{"formula": "TiF4 on hydroxylated α-quartz SiO2(0001) with 9.7 geminal (Q2) silanols per nm²", "case": "associative (non-dissociative) adsorption at 0.70 nm⁻²", "xc": "r2SCAN+rVV10", "shortest adsorbate–surface Ti–O distance [angstrom]": 2.22, "shortest H···F hydrogen-bond distance (surface O-H donor) [angstrom]": 1.98, "largest change in Ti-F bond length on adsorption [angstrom]": 0.105}
{"formula": "Ti(NMe2)4 adsorbed on Ru(0001), with a quarter layer of O in hcp hollows (2×2)", "case": "associative (non-dissociative) adsorption at 0.99 nm⁻²", "xc": "rev-vdW-DF2", "shortest adsorbate–surface Ti–O distance [angstrom]": 1.98}
{"formula": "TiCl4 adsorbed on Pt(111), with a quarter layer of O in fcc hollows (2×2)", "case": "coverage 0.94 per nm², intact", "xc": "rev-vdW-DF2", "remark": "a bond of the surface opens", "shortest adsorbate–surface Ti–O distance [angstrom]": 1.72}
{"formula": "Ti(NMe2)4 adsorbed on Mo(110), with half a layer of O in threefold hollows (2×1)", "case": "associative (non-dissociative) adsorption at 0.89 nm⁻²", "xc": "rev-vdW-DF2", "remark": "at best metastable, as a reacted form is lower in r2SCAN+rVV10", "shortest adsorbate–surface Ti–O distance [angstrom]": 2.08}